Simulation summary

Bi2SbTe3 [P-3m1] by r2SCAN+D4 -> B_0 29 GPa
AgMg2InS4 [Cm] by r2SCAN -> net spin moment 0.0 Bohr magnetons per atom
Rb-Na-Bi compound RbNa2Bi [Pmmn] by r2SCAN+rVV10 -> volume 37 Å3/atom
ordered AlAs0.5P0.5 [P-4m2] by r2SCAN+rVV10 -> crystallographic density D_x 3.08 g cm⁻³, energy relative to competing phases 6 meV/atom, cohesive energy of the solid 4.19 eV atom⁻¹